PBEsol on HSE06 geometries run on diamond cubic elemental silicon, substitutional manganese atom (Mn(Si)), spin-3/2 defect with charge 0 in a roughly C_3v configuration (remark: may be spin-contaminated) finished: total manganese spin population = 3.45 electrons, total silicon spin population = -0.45 electrons
HSE run on wurtzite ZnO (P63mc), Mn on Zn's site, charge +1, spin 2, about Cs symmetry finished: total manganese spin population = 3.74 electrons, total oxygen spin population = 0.22 electrons, total zinc spin population = 0.04 electrons